crystal, space group, functional, remark, result
hexagonal KGeAs, #186, r²SCAN+rVV10, -, closest Ge–As contact distance 2.54 Å; closest K–As contact distance 3.29 Å
monoclinic BiZnSr2P, #11, r²SCAN+rVV10, -, modulus of rigidity (G) 21.0 GPa; Young's modulus 52.7 GPa; Poisson ratio (ν) 0.26; density 5.22 g/cc; bulk modulus 35.1 GPa; elastic anisotropy (universal index) 0.80
hexagonal In2Pd4YCa, #187, r2SCAN, -, "absorption cross section per particle volume (C_abs/V) for a small sphere immersed in water, 400 to 700 nm 30 μm²/μm³; absorption cross section per particle volume (C_abs/V) for a small sphere immersed in water, 700 to 1350 nm 5.0 μm²/μm³"
tetragonal In3RhTi4, #123, r2SCAN, -, CIELAB lightness L* 76; CIE a* 2; CIE b* 1; C* 2
orthorhombic N4I, #33, r²SCAN+rVV10, -, average atomic basin volume of nitrogen from Bader analysis 19.3 Å3; average atomic basin volume of iodine from Bader analysis 47.4 Å3
monoclinic CrSiO3, #15, r²SCAN+U, -, "effective mass of holes in the b direction 4.8 m_e; a-axis hole mass mh,a 4.9 m_e"
tetragonal GaCoSr, #129, r²SCAN+rVV10, -, "absorption cross section per particle volume (C_abs/V) for a small sphere immersed in water, 400 to 700 nm 24 μm²/μm³; absorption cross section per particle volume (C_abs/V) for a small sphere immersed in water, 700 to 1350 nm 6.6 μm²/μm³"
tetragonal Sn3ZnIr4Y2, #115, r2SCAN, -, computed band gap with SOC 0.00 eV
hexagonal YKO2, #194, r²SCAN shifted to the HSE06 gap, -, direct absorption onset at α = 1 μm⁻¹ 5.77 eV; computed onset–gap separation (E_onset − E_gap) 0.03 eV; direct absorption onset at α = 10 μm⁻¹ 5.91 eV; absorption coefficient at 589 nm from direct transitions 0.00 per μm; photovoltaic efficiency limit of a 0.5 μm film from direct optical transitions 0.0 %
Ti3RuTe6, R-3, r2SCAN, "metallic, and in good metals electrons carry most of the heat", B/G 1.31; speed of sound (longitudinal) 4.04 km/s; transverse elastic wave velocity vt 2.49 km/s; mean sound velocity vm 2.74 km/s; Debye temperature 282 K; minimum phonon thermal conductivity 0.60 W m-1 K-1
rhombohedral GaMn2C, #166, r2SCAN, -, formation energy from the elements -0.14 eV atom⁻¹
YZnPS, R-3m, r²SCAN+rVV10, -, electron DOS mass mde 1.3 m_e; NC (300 K) 3.8e+19 per cm³; energy separation to the next conduction band 0.61 eV; hole effective mass mh* 0.69 m_e; hole density-of-states effective mass 1.8 m_e; VB effective density of states at room temperature 6.2e+19 per cm³